With r2SCAN, we obtain for Li_i migration in Ti2AlN (titanium aluminum nitride) in P6_3/mmc (remark: a structure wasn't relaxed in its final electronic state) a Li magnetic moment at the saddle point of 0 μB, a V_rel (saddle point) of 10.3 Å3, a nearest lithium-aluminum distance at the transition state of 2.11 Å and a nearest lithium-titanium distance at the transition state of 2.51 Å.